First-principles data

Compound & Case & Functional & Remark & ⁶⁷Zn quadrupole coupling C_Q (eQV_zz/h) [MHz] \\
\hline
amorphous InGaZnO_x (In/Ga/Zn molar ratio 10/1/1) & Zn atom (bonded to 5 O; 2.34 Å from the defect) at an O vacancy holding two H (charge +2; as one H on metal and a hydroxyl; the missing O was bonded to 2 In, 1 Ga and 1 Zn; nearest metals In at 2.1 Å, Zn at 2.2 Å, In at 2.2 Å, Ga at 2.4 Å and Ga at 3.7 Å) & HSE06 on r2SCAN geometries & such values missed their lab check; a learned potential made the glass & 10.6 \\